Task: estimate the r2SCAN meta-GGA result for NaErO2 (space group R-3m) (remark: without LO-TO splitting).
Answer: highest zone-center phonon frequency 502 cm-1

Task: estimate the r2SCAN meta-GGA result for Rb2Ti6O13 (space group C2/m) (remark: without LO-TO splitting).
Answer: highest zone-center phonon frequency 901 cm-1

Q: What does r2SCAN meta-GGA give for triclinic BaAgF5 (barium silver fluoride) (space group P-1) (remark: without LO-TO splitting)?
A: The highest zone-center phonon frequency is 590 cm-1.

Q: What does r2SCAN meta-GGA give for SrAlSiN3 (space group P21) (remark: without LO-TO splitting)?
A: The highest zone-center phonon frequency is 947 cm-1.